## CsTi4Hg4 (space group Cmmm)
DFT-r2SCAN results
density: 8.25 g/cm³
energy above competing phases: 175 meV/atom
cohesive energy: 2.38 eV/atom
states at Fermi level: 0.83 per eV per atom

## CaIrCd2 (space group Cmcm)
DFT-r2SCAN results
density: 8.71 g/cm³
cohesive energy: 3.12 eV/atom
states at Fermi level: 0.36 per eV per atom

## K8Nb8V6O39 (space group P-3m1)
r²SCAN+rVV10 results
density: 3.69 g/cm³
energy above competing phases: 30 meV/atom
cohesive energy: 6.03 eV/atom

## AgAu2SI (space group P21)
r²SCAN+rVV10 results
density: 8.62 g/cm³
energy above competing phases: 41 meV/atom
cohesive energy: 3.16 eV/atom

## Ti2PS (space group P6_3/mmc)
DFT-PBE results
density: 4.24 g/cm³
energy above competing phases: 48 meV/atom
cohesive energy: 5.58 eV/atom
states at Fermi level: 0.58 per eV per atom

## Cs2CrF6 (space group Fm-3m)
r²SCAN+U results
density: 3.99 g/cm³

## WReB7 (space group P-3m1)
DFT-r2SCAN results
density: 9.89 g/cm³
energy above competing phases: 19 meV/atom
cohesive energy: 6.81 eV/atom
states at Fermi level: 0.10 per eV per atom

## Na3PdO2 (space group Ibam)
DFT-r2SCAN results
density: 4.19 g/cm³
cohesive energy: 3.30 eV/atom
states at Fermi level: 0.687 per eV per atom

## Li4NiFe3O8 (space group C2)
DFT-r2SCAN results
density: 4.55 g/cm³

## Sc2HfWOs2 (space group P4/mmm)
DFT-r2SCAN results
density: 13.11 g/cm³
energy above competing phases: 280 meV/atom
cohesive energy: 6.64 eV/atom
states at Fermi level: 0.56 per eV per atom

## Eu2CuZnSn2 (space group P3m1)
r²SCAN+rVV10 results
density: 7.67 g/cm³
energy above competing phases: 18 meV/atom
cohesive energy: 3.51 eV/atom
states at Fermi level: 0.90 per eV per atom

## Re7CoN2 (space group C2/m)
DFT-r2SCAN results
density: 18.51 g/cm³
energy above competing phases: 36 meV/atom
cohesive energy: 6.76 eV/atom
states at Fermi level: 0.32 per eV per atom